First-principles data

compound, symmetry, system, method, remark, reciprocal of the direction-averaged inverse hole effective mass [m₀]
Ca3Sc3Si2TaO14, P321, -, hybrid DFT (HSE06), doubtful, 4.160
CCl4, I-42m, -, LDA+SOC, doubtful, 3.102
Cs4K2SbP, P-6m2, "uniaxial strain ∥ [0001]: +2%, transverse dimensions constant", DFT (r2SCAN), doubtful, 1.624
MgHgZnTe3, Imm2, -, DFT-PBEsol, -, 0.167
SrZn2O3, Immm, -, mBJ, -, 1.270
Ca3Mg2Cu2As4, P-3m1, -, TASK, -, 0.195
Ag2TeI6, R-3, -, mBJ, doubtful, 1.051
Mg2CdHgTe4, I-4, "(001) plane strained biaxially by +3%, remaining dimensions unchanged", GLLB-SC, -, 0.372
CaGa4O7, C2/c, +1.6% [100] uniaxial strain, DFT (r2SCAN), doubtful, 1.784
C4H7BrINS2, Cc, -, DFT (r2SCAN), doubtful, 2.729
ZnTiP2O8, C2/m, -, DFT (r2SCAN), -, 2.104
CsLiTlBi, R3m, -, DFT (r2SCAN), -, 0.386